First-principles data

1. low-density a-InGaZnO$_{4}$ (ρ = 5.53 g/cm³), Ga atom (bonded to 5 O; 3.77 Å from the defect) at interstitial H (charge -1; as a hydroxyl; nearest metals Zn at 2.5 Å, Zn at 2.5 Å, In at 2.6 Å, Ga at 2.7 Å and Ga at 2.9 Å): r²SCAN (remark: such values missed their lab check; a learned potential made the glass; metals trap two of the electrons, and in HSE06 such forms are almost never as stable as charge +1) quadrupole coupling C_Q of ⁷¹Ga 20.3 MHz, field-gradient asymmetry η 0.89